DFT results

With HSE06@PBE, we obtain for a (0001) film of Ga2O3 (about 9 Å thick, with Y for the outermost Ga) an E_vac − E_CBM of 0.96 eV.

Calculations on a nanosheet of ordered In0.25Ga0.75Se (Cm, monoclinic) (layer number N = 1) with rev-vdW-DF2 (remark: doubtful) yield an E_vac − E_CBM of 4.43 eV.

Calculations on the (010) surface of HfTiO4 (P21212) (7.6 Å film) with GGA-PBEsol yield an E_vac − E_CBM of 3.90 eV.

With GGA-PBE, we obtain for a (11-20) slab of ordered AlP0.2As0.8 (R3m, rhombohedral) (t_film = 6.0 Å) an E_vac − E_CBM of 5.04 eV.

Calculations on the (110) surface of BN (F-43m) (5.1 Å film) with MS2 yield an E_vac − E_CBM of 3.60 eV. Measurements on BN (cubic, F-43m) find an electron affinity of -0.3 eV.

Calculations on a (010) slab of ordered Sn0.5Si0.5O2 (Cmmm, orthorhombic) (t_film = 9.6 Å) with r²SCAN yield an E_vac − E_CBM of 5.23 eV.

Calculations on a (001) slab of orthorhombic barium chloride (Pnma, orthorhombic) (t_film = 4.7 Å) with LAK yield an E_vac − E_CBM of 1.93 eV.

Calculations on the (010) surface of LiCoF4 (P21/c) (9.6 Å film) with PBE+U (remark: not the ground state) yield an E_vac − E_CBM of 7.35 eV.

Calculations on a (110) slab of CuScSe2 (I-42d, tetragonal) (t_film = 4.0 Å) with rev-vdW-DF2 yield an E_vac − E_CBM of 3.89 eV.

With GGA-PBEsol, we obtain for a (001) slab of B1 calcium sulphide (t_film = 5.6 Å) an E_vac − E_CBM of 2.37 eV.

Calculations on a (11-20) slab of ordered ZnSe0.5Te0.5 (R3m, rhombohedral) (t_film = 8.3 Å) with PBE+D3 yield an E_vac − E_CBM of 3.24 eV.

With GGA-PBEsol, we obtain for a (11-20) slab of In2AlPSb2 (P3m1, trigonal) (t_film = 8.7 Å) an E_vac − E_CBM of 4.03 eV.

With PBEsol+D3, we obtain for a (0001) slab of phenacite-type germanium(IV) nitride (t_film = 4.6 Å) an E_vac − E_CBM of 5.58 eV.

With HSE06@PBE, we obtain for a nanosheet of MoSeTe (R3m, rhombohedral) (layer number N = 1) (remark: doubtful) an E_vac − E_CBM of 3.05 eV.

With GGA-PBEsol, we obtain for a (010) slab of Al6AsP2Sb3 (Cm, monoclinic) (t_film = 18.6 Å) an E_vac − E_CBM of 4.42 eV.

With r²SCAN, we obtain for a (010) slab of silicon dioxide (Pna21, orthorhombic) (t_film = 10.7 Å) an E_vac − E_CBM of 3.82 eV. Measurements on SiO2 (amorphous) find an electron affinity of 0.9 eV (298 K).